Simulation summary

compound; space group; system; method; remark; net spin magnetic moment per cell [μ_B]; largest local magnetic moment (spin contribution) [μ_B]
K4Cu2SbBi; Amm2, orthorhombic; antimony-site tin, sublattice concentration 1/4; PBEsol+D3(BJ); doubtful; 0.500; 0.193